Computed values

| Compound | Space group | System | Functional | Remark | Result | observed |
|---|---|---|---|---|---|---|
| Ge3Si5 | Cm | Bi substituting for Ge (site 3 of 3), 16.7% Bi | PBE | - | unit-cell parameter a 13.26 Å; lattice constant b 3.998 Å; c lattice constant 6.935 Å; average bond length at the dopant site (4 nearest neighbors) 2.697 Å; relative change in volume per atom 4.386 % | - |
| CdMgS2 | R3m, No. 160 | Br on the S site (Br_{S}) (next to 1 Cd and 3 Mg), site fraction 1/14 | PBE+D3(BJ) | doubtful: it includes the strain energy of another functional's geometry | energy of substitution 1.50 eV | - |
| zirconium disilicide | C2/c, No. 15 | Nb on the Zr site (Nb_{Zr}), site fraction 1/10 | PW91 | - | electronic DOS in a window of about ±0.4 eV centered on the Fermi energy 0.293 states/eV per atom | - |
| hafnium(IV) oxide(100) surface | P4_2/nmc, No. 137 | film 7.0 angstroms in thickness | PBE | - | ionization potential (IP) 5.62 eV | - |
| InAlO3 | R3c, No. 161 | neutral Al vacancy (V_{Al}), 40-atom supercell, elemental reference states | PBE | - | formation enthalpy 11.70 eV | - |
| HfZr7N8 | C2/m | neutral Zr vacancy (site 3 of 4), 32-atom cell, from the pure elements | PET-OMAD-S (machine-learned potential) | - | formation enthalpy 3.34 eV | - |
| trigonal tellurium(0001) surface | - | film 6.0 angstroms in thickness | r2SCAN | - | ionization potential (IP) 5.82 eV | Te (P3121): ionisation energy = 4.9 eV (photoemission threshold) |
| Na2Ga2SiGe3O12 | P1 | - | PBEsol | - | electron band mass 0.35 mₑ | - |